crystal & case & functional & remark & result \\
\hline
wurtzite aluminum nitride & He interstitial migration, path: the lowest for long-range travel along one line, charge 0 & HSE06 & not checked against measurements & minimum eigenvalue of ΔPij = Pij(saddle) − ⟨Pij(ground state)⟩, averaged over orientations, P being the elastic dipole tensor (positive for expansion) -2.7 eV; intermediate principal value of the saddle-point elastic dipole tensor relative to the orientation-averaged ground state (positive = expansive) 5.8 eV; largest principal value of the saddle-point elastic dipole tensor relative to the orientationally averaged ground-state dipole tensor (positive for lattice expansion) 5.8 eV \\
an isolated pair of neutral Tc and Os atoms & lowest electronic state found, head-on collision, by centre-of-mass energy & scalar-relativistic LDA & not checked against measurements; lacks spin-orbit coupling, which matters here & r_min(E = 1 eV) 1.602 angstrom; r_min(E = 3 eV) 1.568 angstrom; r_min(E = 10 eV) 1.486 angstrom; r_min(E = 30 eV) 1.352 angstrom; r_min(E = 100 eV) 1.152 angstrom \\